| Crystal | Space group | Theory | ΔHf [eV atom⁻¹] | observed |
|---|---|---|---|---|
| Sr₂MnHfS₅ | Cmc2₁ | r2SCAN | -1.9 | - |
| Sr₈AuGa₂ | Cm | r2SCAN | -0.3 | - |
| Gd₂O₃ | R3̄c | r2SCAN | -3.7 | Gd2O3 (Ia-3): formation enthalpy = -1819.6 kJ/mol, or -3.7718 eV/atom (298.15 K) |
| CaRh₃SnGe | P6̄m2 | r2SCAN | -0.6 | - |
| Pt4Cu7Au | P-3m1 | r2SCAN | -0.1 | - |
| Gd₃Cu₄Ge₄ | Immm | r2SCAN | -0.6 | - |
| Ta₁₄NbV | Cmmm | r2SCAN | 0.0 | - |
| La₄FeSb₂S₁₀ | Pbcm | r2SCAN | -1.6 | - |
| Sr₂PtBr | P2₁/m | r²SCAN+rVV10 | -1.4 | - |
| La₆Ga₁₁NbO₂₈ | C2 | r2SCAN | -2.7 | - |
| Ba2CuAmO6 | I4/m | r²SCAN+U | -2.4 | - |
| Ag₂Cr₂TiS₆ | P3̄1m | r2SCAN | -0.9 | - |
| SrCrRuP2 | I-4m2 | r2SCAN | -0.9 | - |
| ScMg5In2 | Amm2 | r2SCAN | -0.2 | - |
| C₁₀H₈N₄O₆V | P2₁ | r²SCAN+rVV10 | -0.5 | - |
| YTe5 | Cmcm | r²SCAN+rVV10 | -0.6 | - |
| LaIr₃Al₅ | Pnma | r2SCAN | -0.9 | - |
| Rb₂LiScF₆ | Fm3̄m | r2SCAN | -3.6 | - |
| LaAuZnIn | F-43m | r2SCAN | -0.6 | - |
| Ba₂NpTaO₆ | C2/m | r²SCAN+U | -3.4 | - |
| WBe22 | Fd-3m | r2SCAN | 0.0 | - |
| Sc₂O₂Se | I4/mmm | r2SCAN | -3.2 | - |
| Nb₄Ru₅Zn | P4/mmm | r2SCAN | -0.3 | - |
| SrNiIrP₂ | I4̄m2 | r2SCAN | -0.9 | - |